Simulation summary

DFT-r2SCAN run on GaB2P3 in P3m1, neutral P vacancy (site 5 of 6), 48-atom cell finished: largest atomic shift in the host crystal = 0.834 Å
DFT-r2SCAN run on Mg2Sc3Pd4, (0001)-oriented film, thickness t ≈ 9 Å (ordered-cell indices) finished: work function Φ = 2.8 eV
HISS run on Ag8Al in I4/mmm finished: DOS within ~0.2 eV of EF = 0.223 states/eV per atom
DFT (LDA) run on MnFe2Ni (11-20) surface in P3m1, thickness t = 3.7 Å (remark: doubtful: the cells may differ in a second way, such as a distortion that only some of them made, so their differences needn't come from the stated change) finished: work function Φ = 3.9 eV
GAM run on Sr3Ru4Sn4 in I-42m, neutral ruthenium vacancy, 33-atom simulation cell, with respect to the elemental phases (remark: doubtful: it includes the strain energy of another functional's geometry) finished: formation energy E_f = 0.8 eV
DFT-r2SCAN run on Rh5Si3 in Pbam finished: DOS within ~0.4 eV of EF = 0.451 states/eV per atom
DFT-HSE06 run on PtNi2Al3 in Pmmm, indium substitutional on aluminum (next to 6 Al, 6 Ni and 2 Pt), substituted fraction x = 1/12 finished: DOS within ~0.4 eV of EF = 0.290 states/eV per atom
r2SCAN+SOC run on TaCuGa2 in P4/mmm, hafnium substitutional on tantalum, substituted fraction x = 1/8 finished: DOS within ~0.4 eV of EF = 0.214 states/eV per atom
HISS run on Li2AgMnCl6 in P1, neutral Cl interstitial, 30-atom cell finished: calculated maximum bandgap in the neighbourhood of the Fermi energy = 2.074 eV, calculated energy gap between occupied and unoccupied states = 1.042 eV, total magnetic moment per cell = 11 μ_B, highest spin magnetic moment among all atomic sites = 3.913 μ_B
DFT-PBEsol run on Pd2AuCuSn4, (10-10)-oriented film, ~11 Å thick, outermost Sn replaced by Pb finished: DOS within ~0.2 eV of EF = 0.487 states/eV per atom
HSE06+D3(BJ) run on HgNO3I in Pnma, neutral interstitial copper atom, calculated in a cell of 48 atoms finished: calculated maximum bandgap in the neighbourhood of the Fermi energy = 1.385 eV, calculated energy gap between occupied and unoccupied states = 1.011 eV, total magnetic moment per cell = 1 μ_B, highest spin magnetic moment among all atomic sites = 0.198 μ_B
DFT-PBEsol run on Ga6AlSb7 in Cm, neutral antimony vacancy (site 2 of 7), calculated in a cell of 42 atoms finished: calculated energy gap between occupied and unoccupied states = 0.000 eV
DFT-r2SCAN run on Zn2HgIn3P3S3 in Cm finished: enthalpy of formation = -0.5 eV/atom
TASK run on RaCo2F6 in P-31m, neutral Li interstitial, 27-atom cell finished: total magnetic moment per cell = 17 μ_B, highest spin magnetic moment among all atomic sites = 2.672 μ_B
optB88-vdW run on CaScTaIr2 in I-4m2, (100) surface, 8.7 Å film (remark: doubtful: it includes the strain energy of another functional's geometry) finished: specific surface energy = 1.7 J m-2
r2SCAN+D3(BJ) run on silicon diselenide (SiSe2) in P-4m2, free-standing 2D crystal, 1 ML finished: calculated smallest direct gap = 1.928 eV
DFT-r2SCAN run on ordered Ga0.2Al0.8As0.4Sb0.6 (100) surface in I-4m2, thickness t = 8.4 Å finished: E_vac − E_CBM = 4.1 eV
DD-RSH-CAM run on 2H-CrS2 in P63/mmc, neutral S interstitial, 24-atom cell finished: calculated energy gap between occupied and unoccupied states = 0.160 eV
SCAN+rVV10 run on Sc4InS2 in P21/m, iodine substitutional on sulfur, substituted fraction x = 1/8 finished: DOS within ~0.4 eV of EF = 0.628 states/eV per atom
PBEsol+D3 run on BeH2 in I-42d, (110) surface, 8.3 Å film finished: specific surface energy = 1.2 J m-2
DFT-r2SCAN run on Au2Cu3In (10-10) surface in P-62m, thickness t = 8.5 Å finished: specific surface energy = 1.0 J m-2
DFT-HSE06 run on InAlSe2 in P-1, (010) surface, 15.1 Å film finished: E_vac − E_CBM = 3.9 eV
WC run on KScTi2O6 (001) surface in C2/c, thickness t = 8.8 Å (remark: doubtful: it includes the strain energy of another functional's geometry) finished: specific surface energy = 0.8 J m-2
DFT (LDA) run on Hf6GeAs2 in P31m finished: DOS within ~0.4 eV of EF = 0.466 states/eV per atom
optPBE-vdW run on Ir3Ni (100) surface in I4/mmm, thickness t = 9.4 Å finished: DOS within ~0.2 eV of EF = 1.446 states/eV per atom
DFT-PBEsol run on LaPdMnGe2 in I-4m2 finished: DOS within ~0.4 eV of EF = 0.581 states/eV per atom, spin polarization ratio near the Fermi energy = -3.39 %, highest spin magnetic moment among all atomic sites = 3.359 μ_B
DFT-r2SCAN run on Ag2TeS3 in Cc, (010) surface, 17.0 Å film finished: E_vac − E_CBM = 3.7 eV
DFT-r2SCAN run on Ti5Ru6As in Immm finished: V/N = 14 A^3/atom
AM05 run on TiRhCu in I4mm, (110) surface, 11.1 Å film finished: DOS within ~0.2 eV of EF = 0.775 states/eV per atom
DFT (LDA) run on YBiO3 (10-11) surface in R-3, thickness t = 9.8 Å finished: valence band maximum below the vacuum level = 5.8 eV
DFT-r2SCAN run on SrAu2ZnAl in F222 finished: DOS within ~0.4 eV of EF = 0.444 states/eV per atom
DFT-PBEsol run on FePtNi2 in I4/mmm, neutral platinum antisite on the nickel site (site 2 of 2), 48-atom simulation cell, with respect to the elemental phases finished: formation energy E_f = 0.0 eV